Computed values

CaLaY2Se4 (P2/m) was studied in r²SCAN+rVV10, where its mean Bader charge (Ca) equals 1.42 e, its mean Bader charge (La) equals 1.50 e, its mean Bader charge (Y) equals 1.73 e and its mean Bader charge (Se) equals -1.60 e.
Ce2PH2Cl (P-3m1) was studied in DFT (r2SCAN), where its mean Bader charge (Ce) equals 1.77 e, its mean Bader charge (P) equals -1.53 e, its mean Bader charge (H) equals -0.61 e and its mean Bader charge (Cl) equals -0.79 e.
Ho3Pd4Ge4 (Immm) was studied in DFT (r2SCAN), where its mean Bader charge (Ho) equals 1.64 e, its mean Bader charge (Pd) equals -0.68 e and its mean Bader charge (Ge) equals -0.55 e.
Within r²SCAN+rVV10, C14H14S2 (P21) is found to have a mean Bader charge (C) of -0.05 e, a mean Bader charge (H) of 0.04 e and a mean Bader charge (S) of 0.04 e.
Within r²SCAN+rVV10, AuBiSb (C2) is found to have a mean Bader charge (Au) of -0.50 e, a mean Bader charge (Bi) of 0.30 e and a mean Bader charge (Sb) of 0.21 e.
SbAsO4 (P21/c) was studied in DFT (r2SCAN), where its mean Bader charge (Sb) equals 2.12 e, its mean Bader charge (As) equals 2.82 e and its mean Bader charge (O) equals -1.24 e.
Within DFT (r2SCAN), KYb(NH2)4 (C2/c) is found to have a mean Bader charge (K) of 0.84 e, a mean Bader charge (Yb) of 2.10 e, a mean Bader charge (N) of -1.37 e and a mean Bader charge (H) of 0.32 e.
Within DFT (r2SCAN), Sc3RuGa3Sn2 (P-62m) is found to have a mean Bader charge (Sc) of 1.52 e, a mean Bader charge (Ru) of -1.36 e, a mean Bader charge (Ga) of -0.12 e and a mean Bader charge (Sn) of -1.41 e.
CuMnPtO6 (C2/c) was studied in r²SCAN+U, where its mean Bader charge (Cu) equals 1.37 e, its mean Bader charge (Mn) equals 2.02 e, its mean Bader charge (Pt) equals 1.87 e and its mean Bader charge (O) equals -0.88 e.
Ba2AgAu4Zn3 (P-4m2) was studied in DFT (r2SCAN), where its mean Bader charge (Ba) equals 1.35 e, its mean Bader charge (Ag) equals -0.14 e, its mean Bader charge (Au) equals -0.87 e and its mean Bader charge (Zn) equals 0.30 e.
Within DFT (r2SCAN), CuGa (Pnma) is found to have a mean Bader charge (Cu) of -0.18 e and a mean Bader charge (Ga) of 0.18 e.
C14H18Cl2N2Pd (P-1) was studied in r²SCAN+rVV10, where its mean Bader charge (N) equals -1.26 e, its mean Bader charge (H) equals 0.06 e, its mean Bader charge (Pd) equals 0.74 e, its mean Bader charge (C) equals 0.13 e and its mean Bader charge (Cl) equals -0.58 e.
Within DFT (r2SCAN), Ba2Rh3IrO12 (R3m) is found to have a mean Bader charge (Ba) of 1.68 e, a mean Bader charge (Rh) of 1.80 e, a mean Bader charge (Ir) of 2.31 e and a mean Bader charge (O) of -0.92 e.
Within DFT (r2SCAN), Ti2RhAu (P4/mmm) is found to have a mean Bader charge (Ti) of 1.32 e, a mean Bader charge (Rh) of -1.12 e and a mean Bader charge (Au) of -1.52 e.
LaCu2Al2 (I4/mmm) was studied in DFT (r2SCAN), where its mean Bader charge (La) equals 1.49 e, its mean Bader charge (Cu) equals -1.38 e and its mean Bader charge (Al) equals 0.64 e.
Within DFT (r2SCAN), Zr2In3 (Fdd2) is found to have a mean Bader charge (Zr) of 1.13 e and a mean Bader charge (In) of -0.75 e.
Within r²SCAN+rVV10, Rb3SnS3 (C2/m) is found to have a mean Bader charge (Rb) of 0.81 e, a mean Bader charge (Sn) of 1.13 e and a mean Bader charge (S) of -1.19 e.
Cs2VTeSe2 (C2/m) was studied in r²SCAN+rVV10, where its mean Bader charge (Cs) equals 0.79 e, its mean Bader charge (V) equals 1.31 e, its mean Bader charge (Te) equals -0.92 e and its mean Bader charge (Se) equals -0.99 e.
RuIrZnGe (F-43m) was studied in DFT (r2SCAN), where its mean Bader charge (Ru) equals -0.28 e, its mean Bader charge (Ir) equals -0.87 e, its mean Bader charge (Zn) equals 0.59 e and its mean Bader charge (Ge) equals 0.56 e.
Co2MnGe (Fm-3m) was studied in DFT (r2SCAN), where its mean Bader charge (Co) equals -0.26 e, its mean Bader charge (Mn) equals 0.60 e and its mean Bader charge (Ge) equals -0.08 e.
Within DFT (r2SCAN), ZrMoCr4 (F-43m) is found to have a mean Bader charge (Zr) of 1.41 e, a mean Bader charge (Mo) of -0.23 e and a mean Bader charge (Cr) of -0.30 e.
Within r²SCAN+U, SrAgCrF6 (P21/c) is found to have a mean Bader charge (Ag) of 0.80 e, a mean Bader charge (Sr) of 1.76 e, a mean Bader charge (Cr) of 2.05 e and a mean Bader charge (F) of -0.77 e.
Within DFT (r2SCAN), Ni7Ir3 (C2/m) is found to have a mean Bader charge (Ni) of 0.20 e and a mean Bader charge (Ir) of -0.47 e.
Within DFT (r2SCAN), Ba5Ag2F12 (C2/m) is found to have a mean Bader charge (Ag) of 0.74 e, a mean Bader charge (Ba) of 1.71 e and a mean Bader charge (F) of -0.84 e.
Rb2AgRuBr6 (C2/m) was studied in r²SCAN+rVV10, where its mean Bader charge (Rb) equals 0.86 e, its mean Bader charge (Ag) equals 0.51 e, its mean Bader charge (Ru) equals 0.93 e and its mean Bader charge (Br) equals -0.53 e.
PtSnSi (R-3m) was studied in DFT (r2SCAN), where its mean Bader charge (Pt) equals -1.84 e, its mean Bader charge (Sn) equals 0.48 e and its mean Bader charge (Si) equals 1.36 e.
Sr3MgMn2O7 (Pmm2) was studied in r²SCAN+U, where its mean Bader charge (Sr) equals 1.58 e, its mean Bader charge (Mg) equals 1.74 e, its mean Bader charge (Mn) equals 1.73 e and its mean Bader charge (O) equals -1.42 e.
PuRhAsH (P4/nmm) was studied in DFT (r2SCAN), where its mean Bader charge (Pu) equals 1.48 e, its mean Bader charge (Rh) equals -0.34 e, its mean Bader charge (As) equals -0.52 e and its mean Bader charge (H) equals -0.62 e.
Pd4SbTe (Cmc21) was studied in DFT (r2SCAN), where its mean Bader charge (Pd) equals -0.19 e, its mean Bader charge (Sb) equals 0.62 e and its mean Bader charge (Te) equals 0.14 e.
Within DFT (r2SCAN), FrCr3S5 (C2/m) is found to have a mean Bader charge (Fr) of 0.82 e, a mean Bader charge (Cr) of 1.40 e and a mean Bader charge (S) of -1.01 e.
Ba3GdFe2O9 (P3m1) was studied in r²SCAN+U, where its mean Bader charge (Ba) equals 1.60 e, its mean Bader charge (Gd) equals 2.09 e, its mean Bader charge (Fe) equals 1.95 e and its mean Bader charge (O) equals -1.20 e.
Within DFT (r2SCAN), HfTiGa2 (P4/mmm) is found to have a mean Bader charge (Hf) of 0.95 e, a mean Bader charge (Ti) of 0.95 e and a mean Bader charge (Ga) of -0.95 e.